## AlN, (Mg<sub>Al</sub> + Ge<sub>Al</sub>) complex, charge -1, spin 1/2, about C1 symmetry, nucleus: N with 3 Al at 1.87 to 1.89 Å and 1 Ge at 2.00 Å, 2.0 Å from the atom with the most spin
DD-PBE0 on HSE06 geometries results
remark: this charge is never the stable one
¹⁴N isotropic hyperfine coupling constant: 70.7 MHz
nitrogen-14 anisotropic hyperfine parameter (A∥ − a)/2: 5.32 MHz
¹⁴N NQCC: 1.43 MHz
spin density integrated over the atom's Voronoi cell: 0.127 electrons